First-principles data

orthorhombic Sn$_2$S$_3$Te (No. 46), neutral S vacancy (V$_\text{S}$) (site 1 of 2), 24-atom cell, chemical potentials of the pure elements by MACE-MPA-0 (machine-learned potential) → defect formation energy 1.09 eV
GeSi2O6 (C2), Ga substituting for Si, 1 in 8 by RPBE → net spin moment of the cell 0.999 μB, largest spin moment on one atom 0.153 μB